Computed values

adsorbate-free Mo (110) facet, surface Mo atom (bonded to 10 Mo, and to C of the adsorbate; 0.1 Å above the adsorbate-free surface's top heavy atom) beside reacted COS (split into CO (on Mo) and S (on Mo)), coverage 0.89 per nm² by r2SCAN on r2SCAN+rVV10 geometries (remark: other products may be lower) -> Bader atomic charge q(Mo) in the electronic ground state 0.30 e, Bader charge of Mo with the core hole (hole charge included) -0.17 e